Computed values

Mg4Sn3GeAs8 (P1) | r2SCAN | electron effective mass m* 0.10 m_0
SnGaCuSe₄ (I-4) | r2SCAN | electron effective mass m* 0.13 m_0
Hg₃AsI₃ (Pm) | HSE12 | electron effective mass m* 0.12 m_0
Cd₃SnS₄ (Pm) | PBEsol+D3(BJ) | electron effective mass m* 0.34 m_0
MoSr₃O₆ (P2₁/c) | r2SCAN | electron effective mass m* 1.07 m_0
SnZrSi₂O₈ (I-4), +3% isotropic strain within the (001) plane | mBJ | electron effective mass m* 0.61 m_0
Ti₂Al₂O₇ (C2/c), +0.75% [001] uniaxial strain | r2SCAN | electron effective mass m* 2.59 m_0
C₇H₄NiO₂S₇ (C2/c), 2 GPa | TASK | electron effective mass m* 3.91 m_0